crystal; space group; theory; widening of HSE06's gap by G0W0 [eV]
ordered CdSe0.75S0.25; Pmn2_1; derived from G₀W₀@HSE06; 0.50